Simulation summary

| Crystal | Case | Method | Remark | Mean rate of pure mass-difference scattering of phonons by defects at 2 THz [ns⁻¹] | Mean rate of pure mass-difference scattering of phonons by defects at 3 THz [ns⁻¹] | Mean rate of pure mass-difference scattering of phonons by defects at 4 THz [ns⁻¹] | Mean rate of pure mass-difference scattering of phonons by defects at 6 THz [ns⁻¹] | Mean rate of pure mass-difference scattering of phonons by defects at 8 THz [ns⁻¹] | Mean rate of pure mass-difference scattering of phonons by defects at 12 THz [ns⁻¹] |
|---|---|---|---|---|---|---|---|---|---|
| zinc-blende SiC | Pt substitutional on Si (Pt_Si), charge state +2, free-carrier scattering neglected, defect concentration 1 × 10²⁰ cm⁻³ | PBEsol (partly with r²SCAN force constants) + T-matrix and Boltzmann transport | the same calculation in r2SCAN missed its lab check on dopants that give free carriers; from a small supercell, whose images affect the defect strongly | 4.6 | 73 | 800 | 110 | 64 | 69 |